Computed values

single-layer MoSe2 capped with one H-WSTe layer (Te-W-S, S outermost) in AbA-CaC stacking order (sites labeled bottom to top, uppercase for anions and lowercase for cations, strained to the same lattice parameter) was studied in optB86b-vdW (remark: not checked against measurements), where its electrostatic potential difference (vacuum above minus vacuum below) equals -1203.4 mV, its interlayer shear frequency ωS in the rigid-layer model equals 17.0 1/cm and its rigid-layer LBM frequency equals 27.1 1/cm.
The (N(O)–V(La)) defect complex in A-lanthanum oxide (lowest-energy configuration for each charge state) was studied in HSE06 (remark: the supercell may bias an open shell's anisotropy; not checked against measurements), where its variation in defect formation energy with Fermi level at the top of the valence band, charge state +1, isotropic volume change of -1.5% equals 38 meV, its variation in defect formation energy with Fermi level at the top of the valence band, charge state +1, isotropic volume change of +1.5% equals -69 meV, its ΔE_form (-2% biaxial strain, (001) plane, q = +1, EF at VBM) equals -210 meV, its ΔE_form (+2% biaxial strain, (001) plane, q = +1, EF at VBM) equals 44 meV, its ΔE_form (-1% strain, uniaxial stress ∥ [100], q = +1, EF at VBM, most stable orientation) equals 12 meV and its ΔE_form (+1% strain, uniaxial stress ∥ [100], q = +1, EF at VBM, most stable orientation) equals 8 meV.
Within r²SCAN+rVV10, the etch step (*Ge)2(*SiH)SiF + HF(g) → (*Ge)2SiF2 + *SiH2 (HF breaking the Si-Si dimer bond; Ge in place of two of the site's Si neighbours) on Si(100) 2×1 with both atoms of every dimer bearing one H (surface area of 1.18 nm² per cell) is found to have a Si-F separation at the saddle point (bond formed in the reaction) of 2.02 angstrom, a Si-H separation at the saddle point (bond formed in the reaction) of 2.02 angstrom, a F-H separation at the saddle point (bond broken in the reaction) of 1.02 angstrom, a Si–Si distance at the saddle point, bond broken by the reaction of 2.92 angstrom and a lower bound on the imaginary-mode wavenumber of the transition state of 358 1/cm.
An O(i) center in Ti2AlC (No. 194) (most favorable position, O surrounded by 3 Al and 2 Ti atoms) was studied in r2SCAN, where its shortest oxygen-aluminum distance equals 1.93 angstrom, its shortest oxygen-titanium distance equals 2.17 angstrom and its distance from O to the nearest ideal Al lattice site equals 1.76 angstrom.
Within r²SCAN+rVV10, a free-standing HfO2 slab (parent phase: polar orthorhombic Pca21, orientation: (001), cation layers: 6) (polar axis c, with 1 × (O²⁻ added on the positive face and O²⁻ taken off on the negative face) per 26 Å² cell, faces named by its polarization as cut) (remark: not checked against measurements; the film left that phase as it relaxed, and what it became depends on the search) is found to have a surface excess stress per side of the slab, parallel to the 5.01 Å cell axis (negative if compressive) of 0.81 N/m, a half the slab's total excess 2D stress perpendicular to the 5.01 Å lattice vector (tensile positive) of 4.67 N/m and an unsigned excess shear stress τ per film face along the cell's 5.01 Å side of 5.64 N/m.
Within LAK on r²SCAN geometries, an O atom (bonded to 2 Ga and 1 Zn; 3.25 Å from the defect) at an O vacancy (charge 0; the missing O was bonded to 2 In and 1 Zn; nearest metals In at 1.8 Å, In at 1.8 Å, Zn at 2.9 Å, Zn at 3.4 Å and Ga at 3.6 Å) in InGaZnO4 with an amorphous structure (remark: such values missed their lab check; a learned potential made the glass) is found to have a ¹⁷O quadrupole coupling C_Q (eQV_zz/h) of 5.69 MHz.
A surface Mo atom (bonded to 10 Mo, and to 2 Cl of the adsorbate; 0.1 Å above the adsorbate-free surface's top heavy atom) beside the adsorbed product of the step MoCl5 → MoCl4* + Cl* on pristine Mo(110) (θ = 0.89 nm⁻²) was studied in RPBE ΔSCF on r²SCAN+rVV10 geometries (remark: its lab check passed, but had no case like this; the product may have lower forms), where its Fermi-referenced Mo 3d5/2 XPS binding energy calibrated to a single measured peak equals 227.73 eV and its Mo 3d5/2 BE shift from the substrate signal equals -0.16 eV.
BaPdSb2 (Cmcm) (r2SCAN structure, axes a < c < b) was studied in LAK (remark: without dispersion, so weakly bound layers or chains may lie too far apart), where its vF (Fermi-surface average) equals 7.17 ×10⁵ m/s.